First-principles data

* a-In–Ga–Zn–O with cation ratio In:Ga:Zn = 3:1:1, O atom (bonded to 2 In and 1 Ga; 3.18 Å from the defect) at an O vacancy holding one H (charge -1; as H on metal; the missing O was bonded to 2 In and 2 Zn; nearest metals Zn at 1.8 Å, Zn at 1.9 Å, In at 2.1 Å, In at 2.6 Å and Zn at 3.7 Å): HSE06 on r²SCAN geometries (remark: such values missed their lab check; a learned potential made the glass; it may ionize in a larger cell; metals trap two of the electrons, and in HSE06 such forms are almost never as stable as charge +1) nuclear quadrupole coupling constant C_Q of ¹⁷O 5.14 MHz
* amorphous In-Ga-Zn oxide (In:Ga:Zn = 1:4:1), O atom (bonded to 1 In and 2 Ga; 2.88 Å from the defect) at an O vacancy (charge 0; the missing O was bonded to 3 Ga; nearest metals Ga at 2.2 Å, Ga at 2.3 Å, Ga at 2.3 Å, Zn at 2.8 Å and Ga at 3.1 Å): LAK on r²SCAN geometries (remark: such values missed their lab check; a learned potential made the glass; includes a lasting rearrangement of the glass) nuclear quadrupole coupling constant C_Q of ¹⁷O 5.71 MHz
* amorphous In-Ga oxide (In:Ga = 1:2), O atom (bonded to 2 In and 1 Ga; 3.61 Å from the defect) at interstitial H (charge -1; as a hydroxyl; nearest metals In at 2.5 Å, In at 2.5 Å, Ga at 2.5 Å, Ga at 2.6 Å and In at 2.6 Å): LAK on r²SCAN geometries (remark: such values missed their lab check; a learned potential made the glass; metals trap two of the electrons, and in HSE06 such forms are almost never as stable as charge +1) nuclear quadrupole coupling constant C_Q of ¹⁷O 4.95 MHz